Ag1 Ba1 F5 (C2/c) was studied in r²SCAN shifted to the HSE06 gap, where its calculated onset above band gap equals 1.06 eV, its onset of direct absorption at 10 per μm equals 3.21 eV, its direct absorption at 589 nm equals 0.11 per μm and its efficiency of an ideal solar cell 0.5 μm thick by direct absorption equals 5.2 %.
Fe2 K1 O8 P2 (P2₁/c) was studied in r²SCAN+U shifted to the HSE06 gap, where its calculated onset above band gap equals 0.00 eV, its onset of direct absorption at 10 per μm equals 3.60 eV, its direct absorption at 589 nm equals 0.11 per μm and its efficiency of an ideal solar cell 0.5 μm thick by direct absorption equals 9.4 %.
Br8 In2 Pa1 Tl1 (P2/m) was studied in r²SCAN+rVV10 shifted to the HSE06 gap, where its calculated onset above band gap equals 0.24 eV, its onset of direct absorption at 10 per μm equals 2.01 eV, its direct absorption at 589 nm equals 7.1 per μm and its efficiency of an ideal solar cell 0.5 μm thick by direct absorption equals 23.3 %.
Ag2 As1 Rb1 S4 (I-42m) was studied in r²SCAN+rVV10 shifted to the HSE06 gap, where its calculated onset above band gap equals 1.04 eV, its onset of direct absorption at 10 per μm equals 2.87 eV, its direct absorption at 589 nm equals 0.00 per μm and its efficiency of an ideal solar cell 0.5 μm thick by direct absorption equals 4.9 %.